Hf2TiSnS8 (Pm), sheet, 1 layer; PBE+D3(BJ); heat of formation: -1.22 eV/atom
SnPbSSe (No. 160); MACE-MPA-0 (machine-learned potential); heat of formation: -0.48 eV/atom
W3MoTe8, two-dimensional crystal; LDA; heat of formation: -0.12 eV/atom
TiReSi (P-62m); PBE; heat of formation: -0.73 eV/atom
Mo2HfWSe8 (No. 25); rev-vdW-DF2; heat of formation: -0.70 eV/atom
Ni7Zr3HfGe6 (No. 166); r2SCAN (remark: doubtful: it includes the strain energy of another functional's geometry); heat of formation: -0.62 eV/atom
InGaSSe (Cm), sheet, 1 layer; PET-MAD-S 1.6+D3(BJ) (machine-learned potential); heat of formation: -0.66 eV/atom
PbSnBi2 (P3m1); PBE; heat of formation: 0.08 eV/atom
Bi2O2S (No. 139); PBE (remark: doubtful: it includes the strain energy of another functional's geometry); heat of formation: -0.93 eV/atom
NbTaVC3 (No. 44); PET-MAD-S 1.6 (machine-learned potential); heat of formation: -0.66 eV/atom
W2MoGeSi5 (Cm); PET-OMAD-S (machine-learned potential); heat of formation: -0.42 eV/atom
Mo2N (No. 166); LDA; heat of formation: -0.54 eV/atom; vs lab value: Mo2N (phase not stated): formation enthalpy = -19.5 kcal/mol (298.15 K, combustion calorimetry)